Simulation summary

formula; space group; case; theory; remark; result
ZnPbSSe; P3m1; 2 GPa; PBE; -; hole mass (harmonic mean over directions) 0.733 m_e
GaAsP2Te6; R3; -; rVV10; doubtful: the gap is so narrow that the bands may be inverted; hole mass (harmonic mean over directions) 0.219 m_e
HgCu2O4; I41/amd; -; LDA; doubtful: the gap is so narrow that the bands may be inverted; hole mass (harmonic mean over directions) 1.351 m_e
CdPb3Se4; C2/m; under biaxial strain of +1.5% in the (100) plane; PBEsol; doubtful; hole mass (harmonic mean over directions) 0.226 m_e
In2Ga3AlN6; P3m1; -; r2SCAN+rVV10; -; hole mass (harmonic mean over directions) 0.547 m_e
KCsI2; P-3m1; -; r2SCAN; -; hole mass (harmonic mean over directions) 1.217 m_e
CdGePb2O4; I4mm; -; LDA; -; hole mass (harmonic mean over directions) 2.107 m_e
Zn4CdSSe4; Imm2; sheared by +3.6% between the [001] and [100] axes; PBE; -; hole mass (harmonic mean over directions) 0.253 m_e
ScSbTe3; -; two-dimensional (2D) nanosheet; PBE; -; hole mass (harmonic mean over directions) 0.317 m_e
GeSi2N4; Pm; under biaxial strain of -2% in the (100) plane; PBEsol; -; "hole mass (harmonic mean over directions) 1.322 m_e; energy relative to the unstrained cell 11.74 meV/atom; mean in-plane stress, positive in tension -8.667 GPa"
PbCd4Se5; Imm2; +1.5% biaxial strain in the (010) plane; WC; -; hole mass (harmonic mean over directions) 1.716 m_e
HfZrO4; Pmmn; -; PBE; doubtful; hole mass (harmonic mean over directions) 1.230 m_e
monoclinic nickel diphosphide; -; under biaxial strain of +1.6% in the (100) plane; r2SCAN; doubtful: the k-points may have missed a band edge, or a crossing of bands; hole mass (harmonic mean over directions) 0.290 m_e
InRbS2; I-42d; 4.5 GPa; PBEsol; -; hole mass (harmonic mean over directions) 0.576 m_e
Ga4MgCdO8; F-43m; (001)-plane biaxial strain: +2%, cell clamped out of plane; PBE+D3; doubtful; hole mass (harmonic mean over directions) 1.002 m_e
CsS2O6; R-3m; -; PBE; -; "hole mass (harmonic mean over directions) 0.843 m_e; shear modulus (Hill average) 58.19 GPa; Young's modulus (Hill average) 150.5 GPa; elastic constant C11 238.4 GPa; elastic constant C12 49.01 GPa"
beta-antimony tetroxide; -; uniaxial [001] strain of -0.8%; PBEsol; -; "hole mass (harmonic mean over directions) 1.226 m_e; energy relative to the unstrained cell 0.453 meV/atom; uniaxial stress, positive in tension -1.146 GPa"
ScInO3; P63/mmc; -; PBE; doubtful; hole mass (harmonic mean over directions) 0.716 m_e
Cs3BrI2; C2/m; 1.5 GPa; PBE+D3(BJ); -; hole mass (harmonic mean over directions) 1.025 m_e
Ge3Si11; R3m; -0.5% uniaxial strain along [0001]; PBEsol; doubtful: the gap is so narrow that the bands may be inverted; hole mass (harmonic mean over directions) 0.194 m_e
TiSiC2; P3m1; (0001)-plane biaxial strain: +1.5%, cell clamped out of plane; PBEsol; -; "hole mass (harmonic mean over directions) 0.360 m_e; energy relative to the unstrained cell 7.342 meV/atom; mean in-plane stress, positive in tension 6.721 GPa"
AlGaB2N4; Cm; (100)-plane biaxial strain: -3%, cell clamped out of plane; r2SCAN+D3(BJ); -; "hole mass (harmonic mean over directions) 0.743 m_e; energy relative to the unstrained cell 34.35 meV/atom; mean in-plane stress, positive in tension -23.47 GPa"
ZnNa2Te2; P21/c; -; LDA; -; hole mass (harmonic mean over directions) 0.414 m_e
Al5NP3As; Imm2; -; AM05; doubtful; hole mass (harmonic mean over directions) 0.341 m_e